DFT results

## double perovskite GeLa2MgO6, +3% uniaxial strain along [11-20]
r2SCAN results
lattice constant c: 13.26 Å
density: 6.561 g/cm³
mean distance to the nearest neighbour: 2.023 Å
shortest distance from O to its first shell of neighbours: 1.887 Å
longest distance from O to its first shell of neighbours: 2.083 Å
mean transverse strain: -0.704 %

## MgNiY2 (P4/mmm, No. 123), on the lattice of Y2NiZn
r2SCAN results
resistivity from phonons at 300 K (in the basal plane): 20.98 μΩ cm
electron-phonon coupling constant λ: 0.340
electrons' mean free path at 300 K: 6.245 nm

## AgCo2Ta (P4/mmm, No. 123)
r2SCAN results
calculated band gap: 0.00 eV

## CaMg5As4 (P-3m1), -4.5% biaxial strain in the (10-10) plane, other dimensions held
r2SCAN results
lowest optical phonon at the zone centre (negative if imaginary): 77.52 cm⁻¹

## CaSe4TeZn4 (Imm2, No. 44)
DD-r²SCANH+SOC results
calculated smallest direct gap: 2.258 eV

## Cd2MnTe3 (P63mc)
HSE06 results
remark: not the ground state
volume: 34.5 Å³ per atom

## Cd5Mg (P-62m, No. 189)
r²SCAN+D3(BJ) results
density of states within about 0.2 eV of the Fermi level: 0.237 states/eV per atom

## wolframite-type gallium tantalate, -0.5% uniaxial strain along [100]
r2SCAN results
lowest optical phonon at the zone centre (negative if imaginary): 116.1 cm⁻¹
mean electronic relative permittivity: 4.622
long-wavelength refractive index (mean over directions): 2.150